Simulation summary

LiAgSe [P4/nmm]; r2SCAN+D4; crystal density 5.56 g/cm3; decomposition energy (negative if stable) 29 meV atom⁻¹
quaternary Heusler TiVCrAl; r2SCAN; crystal density 4.88 g/cm3; decomposition energy (negative if stable) -67 meV atom⁻¹; cohesion energy 4.45 eV per atom
27R-carborundum; r2SCAN; crystal density 3.22 g/cm3; decomposition energy (negative if stable) -299 meV atom⁻¹; cohesion energy 6.44 eV per atom; vs expt.: density = 3.21 g/cm³ (27R); SiC (phase not stated): cohesive energy = 1230 kJ/mol (298 K, enthalpy of atomization at 25 C)
Ti2V3C5 [C2/m, No. 12]; r2SCAN; crystal density 5.48 g/cm3; decomposition energy (negative if stable) 39 meV atom⁻¹; cohesion energy 6.86 eV per atom; DOS at EF 0.39 per eV per atom